DFT results

aqueous [Ni(C10H13N2O8)]⁻ (distorted octahedral, triplet, ligand bound by 2 amine N and 4 carboxyl O, protonated at carboxyl O; ligand, in any protonation state: ethylenediaminetetraacetate) was studied in ωB97M-V/SMD//B3LYP-D4 with no outer waters, where its smallest Ni–O_carboxyl WBI equals 0.12, its max WBI(Ni–O_carboxyl) equals 0.19, its lowest Wiberg bond order from Ni to the ligand's amine N equals 0.17 and its maximum Wiberg bond index between Ni and ligand amine N equals 0.20.

Within r2SCAN+rVV10 with HSE06 band edges, a Pb substitutional on Al (Pb_Al) in ordered AlSb0.5As0.5 (P-4m2, No. 115) (an ordered alloy) (remark: such peaks were too low in GaN; this method missed its lab check on levels) is found to have a luminescence band maximum for radiative capture of a hole by the defect with charge 0 of 0.79 eV.

Co on Y's site in rhombohedral YOF (R-3m) was studied in HSE06 (remark: less sure for a partly filled d or f shell; the host's gap may be too narrow; this method missed its lab check), where its donor level (+/0) above E_v equals 1.06 eV, its donor level (+/0) below E_c equals 5.58 eV, its acceptor level (0/-) above E_v equals 2.48 eV, its acceptor level (0/-) below E_c equals 4.16 eV, its double acceptor level (-/2-) above E_v equals 5.48 eV and its double acceptor level (-/2-) below E_c equals 1.16 eV.

the gas-phase ligand exchange Hf(N(CH3)2)3Cp + Al(CH3)3 → Hf(N(CH3)2)2(CH3)Cp + Al(N(CH3)2)(CH3)2 was studied in r2SCAN-D4//ωB97X-D3(BJ) (remark: not checked against measurements), where its enthalpy of reaction at 298 K equals 0.1 kJ/mol.

Within r2SCAN + Landauer transport, Ru at the Σ9 (114)[1-10] symmetric tilt grain boundary in bcc W (substituting for W, 1.17 solute atoms per nm²) (remark: this method missed its lab check on pure metals' clean boundaries; may not be converged) is found to have an excess specific resistance relative to the clean boundary of 0.050 fΩ m², a RA product of 1.37 fΩ m², an average reflection probability R of 54.4 % and an areal Landauer conductance of 0.3967 ×10¹⁵ S/m².

The Ga–Ta complex (Ga_Zr–Ta_Zr) in monoclinic zirconium dioxide (charge -1, spin 1/2, about C1 symmetry, nucleus: Ta with 7 O at 2.02 to 2.22 Å, part of the defect and with the most spin) was studied in DD-PBE0 on HSE06 geometries (remark: transition-metal guests' couplings missed their lab check; the orbital term is left out, and may be large; the isotropic part lacks core polarization), where its axial component b of the ¹⁸¹Ta hyperfine tensor (A∥ = A_iso + 2b) equals 71.4 MHz.

Within PBEsol at r2SCAN's lattice, the B–O complex (B_Si–O_N) in disilicon dinitride oxide (Si2N2O) (Cmc21, No. 36) (charge 0, C1 symmetry, local vibrational mode: the 2nd highest of 2, in a phonon gap) (remark: its lab check passed, but had no case like this; may lie within the host's longitudinal optical band) is found to have an ω_harm of 802 1/cm.

Within r²SCAN, a Ga atom (with a share of the trapped electrons; neighbours O at 1.93, 1.94, 2.02 and 2.04 Å; nearest metal In at 2.80 Å; 3.29 Å from the defect) at interstitial H (charge -1; as a hydroxyl; nearest metals Ga at 2.5 Å, In at 2.7 Å, In at 2.8 Å, In at 3.0 Å and In at 3.1 Å) in amorphous In-Ga oxide (In:Ga = 2:1) (remark: such values missed their lab check; a learned potential made the glass; it may ionize in a larger cell; metals trap two of the electrons, and in HSE06 such forms are almost never as stable as charge +1; includes a lasting rearrangement of the glass; the sign means little, as η is near 1) is found to have a quadrupole interaction constant C_Q of the ⁷¹Ga nucleus of -9.9 MHz and a η (EFG) of 0.75.